First-principles data

formula & case & functional & remark & mean size of the quadrupole coupling C_Q of ¹¹⁵In (over all) [MHz] & mean size of the quadrupole coupling C_Q of ¹¹⁵In (over the 4 bonded to 5 O) [MHz] & mean size of the quadrupole coupling C_Q of ¹¹⁵In (over the 8 bonded to 6 O) [MHz] \\
\hline
amorphous InGaO_x (In/Ga = 1/5) & 12 In atoms, sample 4, generated by quenching, no defect introduced & LAK on r2SCAN geometries & such values missed their lab check, which had only other elements; a learned potential made the glass & 176 & 162 & 183 \\